[optB88-vdW//rev-vdW-DF2] Al(CH3CH(CH2)CH3)3F adsorbed on Al/Ir-terminated IrAl(110) (remark: the same calculation in rev-vdW-DF2 missed its lab check; a bond is so stretched that an adsorbate may be little more than its pieces): formation energy (against Al(s), CH4(g), HF(g) and H2(g)) = 4.17 eV
[rev-vdW-DF2] IrH on the (111) surface of iridium (remark: this method missed its lab check): formation energy (against Ir(s) and H2(g)) = 1.27 eV
[r2SCAN] H2O/2OH defect from one additional water molecule in a-InGaZnO₄ (270 K/ps quench), at a site beside a void where it rests at charge 0 as two hydroxyls, with O bonded to Ga at 1.91 Å, In at 2.22 Å, Zn at 2.35 Å, and O bonded to Zn at 2.00 Å, Zn at 2.06 Å, In at 2.25 Å, Fermi level at the conduction band minimum, against water vapour (remark: a learned potential made the glass; not checked against measurements, and a related check on crystals missed; without dispersion; one site in one model; includes a lasting rearrangement of the glass): formation energy (charge 0) = -1.54 eV
[HSE06 (relaxed in HSE06)] H2O impurity (one molecule, intact or as two OH) in amorphous 3:1:2 In-Ga-Zn oxide, at a site beside a void where it rests at charge 0 as two hydroxyls, with O bonded to Zn at 1.90 Å, Zn at 1.96 Å, and O bonded to Zn at 1.93 Å, Zn at 2.04 Å, Zn at 2.13 Å, Fermi level at the conduction band minimum, against water vapour (remark: a learned potential made the glass; not checked against measurements, and a related check on crystals missed; without dispersion; one site in one model; includes a lasting rearrangement of the glass): formation energy (charge 0) = -1.66 eV
[HSE06] chlorine-on-oxygen substitutional defect in amorphous indium-gallium-zinc oxide (In:Ga:Zn molar ratio of 10:1:1), at an O site originally bonded to In at 2.08 Å, Zn at 2.09 Å, In at 2.11 Å, In at 2.52 Å, Fermi level at the conduction band minimum, against ½Cl2 and ½O2 (remark: a learned potential made the glass; not checked against measurements; one site in one model; may include the glass's own relaxation; includes a lasting rearrangement of the glass): formation energy (charge -1) = 3.84 eV
[HSE06] O at an interstitial site in amorphous In-Ga-Zn oxide (In:Ga:Zn = 4:1:1 at. ratio), at a site where it rests at charge 0 as a peroxide ion, with O bonded to In at 2.15 Å, In at 2.37 Å, and O bonded to In at 2.15 Å, In at 2.28 Å, In at 2.38 Å, Fermi level at the conduction band minimum, against ½O2 (remark: a learned potential made the glass; not checked against measurements, and a related check on crystals missed; one site in one model): formation energy (charge 0) = 0.83 eV, formation energy (charge -2) = -0.01 eV
[RPBE//rev-vdW-DF2] Al(CH3)Cp adsorbed on Al-terminated Al3Ti(110) (remark: the same calculation in rev-vdW-DF2 missed its lab check): formation energy (against Al(s), CH4(g) and H2(g)) = 6.90 eV
[r²SCAN+rVV10//rev-vdW-DF2] CH3C(CH2)NC(CH3)NC(CH2)CH3 adsorbed on Ni-terminated δ-Ni2Si(100) (axes b < a < c) (remark: the same calculation in rev-vdW-DF2 missed its lab check): formation energy (against CH4(g), NH3(g) and H2(g)) = 7.04 eV